Simulation summary

| compound | system | method | remark | result |
|---|---|---|---|---|
| H at the asymmetric 52.2° grain boundary (3 -4 0)/(2 -11 10) (Σ75) in CsCl-type RuAl | lowest arrangement found, 3.0 solute atoms per nm² | r²SCAN | a lower structure may exist | shortest H-Ru distance 1.75 Å; mean Bader charge of the H solute atoms -0.36 e; mean Voronoi volume of the H solute atoms 10.0 Å³ |
| H at the (10-11)[1-210] symmetric tilt grain boundary in hcp Ru | solute in interstitial positions, 7.6 per nm² of boundary area | r²SCAN | - | shortest H-Ru distance 1.92 Å; Bader charge of the H solute -0.23 e; expansion normal to the boundary, relative to the clean one 0.09 Å |